1. YMo<sub>3</sub>B<sub>7</sub> (Pnma): r2SCAN meta-GGA nearest neighbours (B–B) 1.75 Å, nearest neighbours (Mo–B) 2.23 Å, nearest neighbours (Y–B) 2.69 Å
2. Sc<sub>2</sub>Rh<sub>5</sub>SnGe<sub>2</sub> (P4/mbm): r2SCAN meta-GGA volume 16 Å³ per atom
3. Zr<sub>2</sub>NiGeSi (C2/m): r2SCAN meta-GGA nearest neighbours (Ni–Si) 2.27 Å, nearest neighbours (Ni–Ge) 2.43 Å, nearest neighbours (Zr–Ge) 2.73 Å, nearest neighbours (Zr–Si) 2.79 Å
4. PdAu<sub>2</sub>O<sub>4</sub> (P4/ncc): r2SCAN meta-GGA shear modulus 43.5 GPa, Young's modulus 120 GPa, Poisson ratio 0.37, density 10.4 g/cm³, hydrostatic bulk modulus 159 GPa, universal anisotropy index 0.84
5. KMo<sub>3</sub>Se<sub>3</sub> (P6<sub>3</sub>/m): r2SCAN meta-GGA elastic constant (C11) 37.1 GPa, elastic constant (C12) 17.6 GPa, elastic constant (C13) 12.2 GPa, elastic constant (C33) 241 GPa, elastic constant (C44) 16.0 GPa
6. Ce<sub>3</sub>Ru<sub>4</sub>Al<sub>12</sub> (P6<sub>3</sub>/mmc): r2SCAN meta-GGA (remark: metallic, and in good metals electrons carry most of the heat) bulk over shear modulus 1.48, longitudinal sound speed 6.25 km/s, transverse sound speed 3.73 km/s, mean sound speed 4.13 km/s, Debye temperature 477 K, minimum lattice thermal conductivity 1.2 W/(m K)
7. C<sub>12</sub>H<sub>8</sub>Br<sub>2</sub>GeN<sub>2</sub> (C2/c): r2SCAN meta-GGA r2SCAN gap without the coupling 1.59 eV
8. TaNi<sub>15</sub>Ge<sub>4</sub> (P4/mmm): r2SCAN meta-GGA mean Bader basin volume (Ta) 12.0 Å³, mean Bader basin volume (Ni) 10.8 Å³, mean Bader basin volume (Ge) 12.5 Å³
9. CrV<sub>2</sub>MoO<sub>6</sub> (R3): r²SCAN+U computed least direct gap 1.29 eV
10. Ba<sub>2</sub>In<sub>2</sub>Sb<sub>2</sub>P (P-1): r²SCAN+rVV10 resistivity times mean free path along worst axis 286 ×10⁻¹⁶ Ω m²
11. SmDyBr3 (C2/m): r²SCAN+rVV10 shifted to the HSE06 gap (remark: 4f levels left out) computed onset above band gap 0.16 eV, onset of direct absorption at 10 per μm 1.41 eV, direct absorption at 589 nm 22 per μm, efficiency of an ideal solar cell 0.5 μm thick by direct absorption 28.0 %
12. Ta4MnNi (I422): r²SCAN with spin–orbit coupling magnetic anisotropy constant -7.75 MJ/m³, magnetic anisotropy energy -4.6 meV per magnetic atom, spin magnetisation 0.17 T